{"compound": "Sn2CuAu(11-20) surface", "space_group": "P-6m2, #187", "system": "thickness t = 6.5 Å", "method": "GGA-PBEsol", "remark": "doubtful: it includes the strain energy of another functional's geometry", "surface energy per unit area [J/m2]": 1.0}